La2Fe2O3S2 (I4/mmm), spins alternating (101) planes
functional: AM05
calculated E_gap: 0.00 eV

orthorhombic TiBi2Sb (Cmc21)
functional: PBEsol
atomic volume: 24.5 Å³/atom

orthorhombic ZrTi5AlP2 (Amm2)
functional: PET-OMAD-S (machine-learned potential)
atomic volume: 15.9 Å³/atom

MnP-type ZrTe (Pnma), +3% shear deformation between [010] and [001]
functional: HSE06
electronic density of states near the Fermi level (within about 0.2 eV): 0.294 states/eV per atom

tetragonal Ir5Ag (P4/mmm), constrained to the Ir5Cu lattice
functional: PBEsol
bulk modulus B: 416 GPa

orthorhombic SrLaNaSTe2 (Cmcm)
functional: PET-OMAD-S (machine-learned potential)
bulk modulus B: 36 GPa

tetragonal SnSiP2 (I-42d)
functional: r2SCAN
ΔHf: 0.06 eV/atom

hexagonal Sc5Ge3 (P63/mcm), ε_biax = +3% in the (0001) plane
functional: LDA
calculated E_gap: 0.00 eV

orthorhombic CFN (Imm2), P = 1 GPa
functional: SevenNet-0+D3(BJ) (machine-learned potential)
atomic volume: 14.1 Å³/atom

orthorhombic Al6PSb5 (Pmmm), P = 4.5 GPa
functional: BEEF-vdW
atomic volume: 20.0 Å³/atom

orthorhombic Re13Fe3 (Amm2), constrained to the Mn13Fe3 lattice
functional: vdW-DF2
electronic density of states near the Fermi level (within about 0.4 eV): 0.737 states/eV per atom

tetragonal MgSn3O4 (I4mm), constrained to the CdSn3O4 lattice
functional: r2SCAN+D3(BJ)
calculated lowest direct band-gap energy E_dir: 2.136 eV

monoclinic Rb2N2F (C2/m)
functional: r2SCAN
a-axis lattice constant: 7.321 angstrom
cell length b: 3.999 angstrom
c-axis lattice parameter: 7.937 angstrom
theoretical density: 3.368 g/cc
average distance from each atom to its closest neighbor: 2.158 angstrom
lattice angle β of the conventional cell: 112.3 deg

tetragonal SrNi2GaAl (I-4m2)
functional: PBEsol
softest optical mode frequency at q = 0 (negative if unstable): 132.2 cm⁻¹

orthorhombic ZrV2Ti3Ge2Si (Amm2)
functional: r2SCAN
theoretical density: 5.908 g/cc
average distance from each atom to its closest neighbor: 2.563 angstrom
a-axis lattice constant: 3.563 angstrom
cell length b: 11.85 angstrom
c-axis lattice parameter: 6.792 angstrom
⟨d⟩ from the V site to its 11 NNs: 2.853 angstrom

LaSO (Cmce), +1.2% shear strain between [100] and [001]
functional: PBEsol
ε(0): 15.6